Calculations on orthorhombic CsCdScF$_{6}$ (Imma) with DFT-r2SCAN yield a density of states effective mass for electrons of 0.62 m_e, an effective density of states in the conduction band at 300 K of 1.2e+19 cm⁻³, an energy difference between the first and second conduction bands of 0.97 eV, an effective hole mass of 3.3 m_e, a density of states effective mass of holes of 4.4 m_e and an effective density of states for holes at T = 300 K of 2.3e+20 cm⁻³.

With r2SCAN+U+rVV10, we obtain for WMo2Br12 (P-31m) a density of states effective mass for electrons of 4.1 m_e, an effective density of states in the conduction band at 300 K of 2.1e+20 cm⁻³, a gap to the next-higher conduction band in the same spin channel of 0.27 eV, an effective hole mass of 4.0 m_e, a density of states effective mass of holes of 9.3 m_e and an effective density of states for holes at T = 300 K of 7.1e+20 cm⁻³.

Calculations on triclinic ordered Ge$_{0.4375}$Si$_{0.5625}$ (P1) with DFT-r2SCAN yield a density of states effective mass for electrons of 0.72 m_e, an effective density of states in the conduction band at 300 K of 1.5e+19 cm⁻³, an energy difference between the first and second conduction bands of 0.04 eV, an effective hole mass of 0.29 m_e, a density of states effective mass of holes of 0.68 m_e and an effective density of states for holes at T = 300 K of 1.4e+19 cm⁻³.

With DFT-r2SCAN, we obtain for monoclinic Ga$_{2}$Si$_{2}$O$_{7}$ (P2$_{1}$/c) a density of states effective mass for electrons of 0.41 m_e, an effective density of states in the conduction band at 300 K of 6.5e+18 cm⁻³, an energy difference between the first and second conduction bands of 1.80 eV, an effective hole mass of 6.5 m_e, a density of states effective mass of holes of 16 m_e and an effective density of states for holes at T = 300 K of 1.6e+21 cm⁻³.

Calculations on triclinic C$_{10}$H$_{12}$N$_{2}$O$_{3}$S (P$\bar{1}$) with r2SCAN+rVV10 yield a density of states effective mass for electrons of 7.1 m_e, an effective density of states in the conduction band at 300 K of 4.8e+20 cm⁻³, an energy difference between the first and second conduction bands of 0.16 eV, an effective hole mass of 9.5 m_e, a density of states effective mass of holes of 11 m_e and an effective density of states for holes at T = 300 K of 8.8e+20 cm⁻³.

Calculations on monoclinic Na$_{2}$UGeSe$_{4}$ (P2/m) with r2SCAN+rVV10 yield a density of states effective mass for electrons of 4.2 m_e, an effective density of states in the conduction band at 300 K of 2.2e+20 cm⁻³, a gap to the next-higher conduction band in the same spin channel of 0.13 eV, an effective hole mass of 1.6 m_e, a density of states effective mass of holes of 4.6 m_e and an effective density of states for holes at T = 300 K of 2.5e+20 cm⁻³.

Calculations on monoclinic K$_{2}$SnSbH (P2$_{1}$/m) with r2SCAN+rVV10 yield a density of states effective mass for electrons of 0.41 m_e, an effective density of states in the conduction band at 300 K of 6.5e+18 cm⁻³, an energy difference between the first and second conduction bands of 0.34 eV, an effective hole mass of 0.51 m_e, a density of states effective mass of holes of 0.69 m_e and an effective density of states for holes at T = 300 K of 1.4e+19 cm⁻³.

Calculations on rhombohedral Pr$_{2}$ZnGeO$_{6}$ (R$\bar{3}$) with DFT-r2SCAN yield a density of states effective mass for electrons of 0.52 m_e, an effective density of states in the conduction band at 300 K of 9.5e+18 cm⁻³, an energy difference between the first and second conduction bands of 0.65 eV, an effective hole mass of 1.5 m_e, a density of states effective mass of holes of 9.0 m_e and an effective density of states for holes at T = 300 K of 6.8e+20 cm⁻³.

Calculations on monoclinic PaS$_{4}$I (P2$_{1}$/m) with r2SCAN+rVV10 yield a density of states effective mass for electrons of 9.7 m_e, an effective density of states in the conduction band at 300 K of 7.6e+20 cm⁻³, an energy difference between the first and second conduction bands of 0.00 eV, an effective hole mass of 1.5 m_e, a density of states effective mass of holes of 2.7 m_e and an effective density of states for holes at T = 300 K of 1.1e+20 cm⁻³.

Calculations on K3CmF8 (I4/mmm) with DFT-r2SCAN yield a density of states effective mass for electrons of 8.3 m_e, an effective density of states in the conduction band at 300 K of 6e+20 cm⁻³, a gap to the next-higher conduction band in the same spin channel of 0.74 eV, a separation between the spin-up and spin-down conduction band minima of 2.52 eV, an effective hole mass of 11 m_e and a density of states effective mass of holes of 8.3 m_e.

Calculations on triclinic CuSn(SO$_{4}$)$_{2}$ (P$\bar{1}$) with DFT-r2SCAN yield a density of states effective mass for electrons of 11 m_e, an effective density of states in the conduction band at 300 K of 9.8e+20 cm⁻³, a gap to the next-higher conduction band in the same spin channel of 2.54 eV, an effective hole mass of 10 m_e, a density of states effective mass of holes of 6.8 m_e and an effective density of states for holes at T = 300 K of 4.4e+20 cm⁻³.

Calculations on orthorhombic MgNiVO(PO$_{4}$)$_{2}$ (Pnma) with r2SCAN+U yield a density of states effective mass for electrons of 11 m_e, an effective density of states in the conduction band at 300 K of 9.1e+20 cm⁻³, a gap to the next-higher conduction band in the same spin channel of 0.00 eV, an effective hole mass of 12 m_e, a density of states effective mass of holes of 10 m_e and an effective density of states for holes at T = 300 K of 8.3e+20 cm⁻³.

Calculations on monoclinic C$_{4}$H$_{6}$O$_{2}$N$_{2}$ (Pc) with r2SCAN+rVV10 yield a density of states effective mass for electrons of 4.5 m_e, an effective density of states in the conduction band at 300 K of 2.4e+20 cm⁻³, an energy difference between the first and second conduction bands of 0.00 eV, an effective hole mass of 3.9 m_e, a density of states effective mass of holes of 4.4 m_e and an effective density of states for holes at T = 300 K of 2.3e+20 cm⁻³.

With DFT-r2SCAN, we obtain for double perovskite strontium gadolinium tantalate a density of states effective mass for electrons of 0.49 m_e, an effective density of states in the conduction band at 300 K of 8.6e+18 cm⁻³, a gap to the next-higher conduction band in the same spin channel of 0.08 eV, a separation between the spin-up and spin-down conduction band minima of 0.22 eV, an effective hole mass of 3.2 m_e and a density of states effective mass of holes of 3.0 m_e.

Calculations on orthorhombic FeSb(P$_{2}$O$_{7}$)$_{2}$ (Pna2$_{1}$) with r2SCAN+U yield a density of states effective mass for electrons of 25 m_e, an effective density of states in the conduction band at 300 K of 3.2e+21 cm⁻³, a gap to the next-higher conduction band in the same spin channel of 0.00 eV, an effective hole mass of 46 m_e, a density of states effective mass of holes of 15 m_e and an effective density of states for holes at T = 300 K of 1.5e+21 cm⁻³.

Calculations on triclinic TlIn$_{2}$AlF$_{6}$ (P$\bar{1}$) with DFT-r2SCAN yield a density of states effective mass for electrons of 0.84 m_e, an effective density of states in the conduction band at 300 K of 1.9e+19 cm⁻³, an energy difference between the first and second conduction bands of 1.26 eV, an effective hole mass of 1.1 m_e, a density of states effective mass of holes of 2.8 m_e and an effective density of states for holes at T = 300 K of 1.2e+20 cm⁻³.